Simulation summary

| compound | space group | system | method | remark | nuclear quadrupole coupling constant of ⁸⁷Sr [MHz] | atomic spin population (Voronoi partitioning) [electrons] |
|---|---|---|---|---|---|---|
| tetragonal SrTiO3 | I4/mcm, No. 140 | Cu incorporated on the Ti sublattice (Cu_Ti), charge -1, spin 1, about C1 symmetry, nucleus: Sr with 12 O at 2.67 to 2.87 Å, 3.34 Å from the atom with the most spin, mean of 6 alike | PBEsol on HSE06 geometries | some of the distortion may be the host's own | -4.42 | -0.002 |